Simulation summary

crystal, symmetry, case, functional, result, measured
monoclinic FeCo2Pt, Cm, -, EAM (force field), wavenumber of the lowest-lying optical phonon at the Brillouin zone centre (negative if imaginary) 59.91 1/cm, -
rhombohedral CdZn2In2O6, R3m, -, SevenNet-l3i5 (machine-learned potential), cell volume per atom 14 Å3/atom, -
rhombohedral Ba7FePt2O12, R32, -, r2SCAN, net spin moment 0.2 μB per atom, -
rhombohedral Mg2AsCl, R3m, +2.25% strain applied along the [0001] axis, PBE, cell volume per atom 28 Å3/atom, -
trigonal TiYAl2O6, P-3m1, [1-100]–[0001] shear strain: +4.5%, PBE, net spin moment 0.1 μB per atom, -
MgLa4HgSe8, I-4, -, PBE+D3(BJ), enthalpy of formation -1.7 eV atom⁻¹, -
γ-trisilicon tetranitride, -, -, PBEsol, static k value 13, Si3N4 (amorphous): static permittivity 7.5 (298 K)
tetragonal ReMoO6, P4/mmm, under biaxial strain of -1% in the (001) plane, PBEsol, density of states within about 0.2 eV of the Fermi energy 0.148 states/eV per atom, -
monoclinic GeSi2N4, Pm, under biaxial strain of -2% in the (100) plane, PBEsol, cell volume per atom 11 Å3/atom, -
cubic perovskite strontium titanium oxide, -, -, r2SCAN, wavenumber of the lowest-lying optical phonon at the Brillouin zone centre (negative if imaginary) -83.04 1/cm, -
tetragonal WS3 (tungsten trisulphide), P-421m, P = 2 GPa, LDA, cell volume per atom 25 Å3/atom, -
InN, F-43m, -1% biaxial strain in the (001) plane, PBEsol, wavenumber of the lowest-lying optical phonon at the Brillouin zone centre (negative if imaginary) 457.2 1/cm, -